crystal  symmetry  theory  result
Co5O8  C2, No. 5  r2SCAN+U  ΔE_hull 98 meV/atom; mass density 5.46 g/cm³
C20H32MnN6O12  P-1, No. 2  r2SCAN+rVV10  effective DOS N_v (T = 300 K) 7e+20 per cm³; ΔE to next VB (same spin) 0.27 eV; energy separation between the spin-up and spin-down valence-band maxima 1.78 eV
Co2NiPtAl4  R-3m, No. 166  r2SCAN  principal component of the electric field gradient at the cobalt site 0.00 ×10²¹ V/m²; principal component of the electric field gradient at the nickel site -0.43 ×10²¹ V/m²; EFG asymmetry parameter η at the Ni site 0.00; Ni quadrupolar coupling magnitude 1.68 MHz; highest zero-field quadrupole resonance frequency of the Ni nuclei 0.838 MHz
Sr3In2Sn2  Immm, No. 71  r2SCAN  DOS at the Fermi level 0.27 per eV per atom